{"compound": "magnesium interstitial in amorphous W4N", "system": "relaxed from the largest voids, site-averaged", "method": "RPBE on r2SCAN geometries", "remark": "the same calculation in r2SCAN missed its lab check; a learned potential made the glass; other atoms move most in some hops; the glass settled further at some sites; single hops understate the barrier to diffusion", "barrier of the easiest single hop [eV]": 1.16, "solution energy at the easiest hop's saddle (against bulk Mg) [eV]": 2.51}
{"compound": "palladium interstitial in amorphous Pd80Si20", "system": "relaxed from the largest voids, site-averaged", "method": "PBEsol on r2SCAN geometries", "remark": "the same calculation in r2SCAN missed its lab check; a learned potential made the glass; some hops end in hardly any well; single hops understate the barrier to diffusion", "barrier of the easiest single hop [eV]": 1.03}
{"compound": "yttrium interstitial in amorphous TiSi", "system": "relaxed from the largest voids, site-averaged", "method": "r2SCAN", "remark": "this method missed its lab check; a learned potential made the glass; single hops understate the barrier to diffusion", "barrier of the easiest single hop [eV]": 2.31, "solution energy at the easiest hop's saddle (against bulk Y) [eV]": 2.35}
{"compound": "magnesium interstitial in amorphous TaB2", "system": "relaxed from the largest voids, site-averaged", "method": "r2SCAN", "remark": "this method missed its lab check; a learned potential made the glass; other atoms move most in some hops; some hops don't start from their lowest state; single hops understate the barrier to diffusion", "barrier of the easiest single hop [eV]": 1.92, "solution energy at the easiest hop's saddle (against bulk Mg) [eV]": 3.24}